Calculations on the reaction Si2H6(g) → SiH3* + SiH3* (dissociative adsorption; SiH3 goes to the Ge atom and SiH3 to the Ga atom) at the two atoms of one dimer (bare Ge and bare Ga) on otherwise H-passivated Ge(001)-2×1 surface (cell cross-section 2.56 nm² parallel to the surface) with r2SCAN+rVV10 yield a ΔZPE‡ (transition state minus adsorbed state) of -0.07 eV, a ZPE correction to the apparent activation barrier, measured from the separated reactants of -0.04 eV, a ZPE shift of the initial-state adsorption energy (before reaction) of 0.03 eV and a zero-point energy correction to the reaction energy from the separated reactants to the product of 0.00 eV.
With r2SCAN+rVV10, we obtain for the etch step *AlF2 + HCl(g) → *AlF2-Cl + H (on 1 O) (HCl splitting its H-Cl bond) on α-Al2O3(0001) covered by 5.1 terminal F and 5.1 bridging F atoms per nm² (computational cell spanning 1.37 nm² in the surface plane) a ΔZPE‡ (relative to the adsorbed state) of -0.06 eV, a change in zero-point energy from the separated reactants to the transition state of 0.00 eV, a zero-point energy term in the adsorption energy of the pre-reaction complex of 0.06 eV and a ZPE correction to the reaction energy (separated reactants → product) of 0.13 eV.
With r2SCAN+rVV10, we obtain for the reaction SiH4(g) → SiH3* + H* (dissociative adsorption; SiH3 goes to the P atom and H to the In atom) at two bonded surface atoms (bare In and bare P) on clean InP(111)A-2×2 (1.80 nm² cell) a ΔZPE‡ (transition state minus adsorbed state) of -0.03 eV, a ZPE correction to the apparent activation barrier, measured from the separated reactants of 0.00 eV, a ZPE shift of the initial-state adsorption energy (before reaction) of 0.03 eV and a zero-point energy correction to the reaction energy from the separated reactants to the product of 0.02 eV.
With r2SCAN+rVV10, we obtain for the reaction O-H* + O-Sb(NMe2)2* → (O)2Sb(NMe2)* + HNMe2 (later ligand exchange; following O-H* + Sb(NMe2)3 → O-Sb(NMe2)2* + HNMe2; the grafted Sb is bonded to one O of the surface) on a-SiO2 surface, OH coverage 4.1 nm⁻² (cell cross-section 1.45 nm² parallel to the surface) (remark: one patch of a glass that a learned potential made) a ZPE contribution to the activation energy of -0.07 eV.
Calculations on the reaction CH3Cl(g) → CH3* + Cl* (dissociative adsorption) at the two atoms of one dimer (bare Si and bare Si) on otherwise H-covered 3C-SiC(001)-2×1 (1.52 nm² cell) with r2SCAN+rVV10 yield a ΔZPE‡ (transition state minus adsorbed state) of -0.08 eV, a ZPE correction to the apparent activation barrier, measured from the separated reactants of -0.03 eV, a ZPE shift of the initial-state adsorption energy (before reaction) of 0.05 eV and a zero-point energy correction to the reaction energy from the separated reactants to the product of 0.07 eV.
Calculations on the ligand transfer Cl* + HCOOH → HCOO* + HCl, which hands HCOO to a top La atom (originally bonded to 8 Cl) on LaCl3(10-10) surface (simulation cell with a 1.96 nm² cross-section parallel to the surface) with r2SCAN+rVV10 yield a zero-point energy correction to the activation barrier, relative to the adsorbed state of -0.14 eV, a zero-point vibrational energy correction to the TS energy, with separated reactants as the zero of energy of -0.09 eV, a zero-point energy change upon adsorption prior to reaction of 0.05 eV and a difference in zero-point vibrational energy between the separated products and the separated reactants of -0.12 eV.
With r2SCAN+rVV10, we obtain for the reaction O-H* + TiCp(NMe2)3 → O-Ti(NMe2)3* + CpH (first ligand exchange) on OH-terminated anatase TiO2(001) with 4.7 terminal OH groups per nm² (cell cross-section 1.28 nm² parallel to the surface) (remark: charge probably enters the slab's conduction band, so it's sensitive to the k-mesh and method) a ΔZPE‡ (transition state minus adsorbed state) of -0.15 eV and a ZPE shift of the initial-state adsorption energy (before reaction) of 0.01 eV.
Calculations on the ligand transfer F* + PCl3 → Cl* + PFCl2, which hands Cl to a top Zn atom (originally bonded to 4 F and 1 O) on fluorinated wurtzite ZnO(10-10) with 11.9 F/nm² (simulation cell with a 1.34 nm² cross-section parallel to the surface) with r2SCAN+rVV10 (remark: the surface is metastable, as it has a lower form) yield a zero-point energy correction to the activation barrier, relative to the adsorbed state of 0.00 eV, a zero-point vibrational energy correction to the TS energy, with separated reactants as the zero of energy of 0.02 eV and a zero-point energy change upon adsorption prior to reaction of 0.03 eV.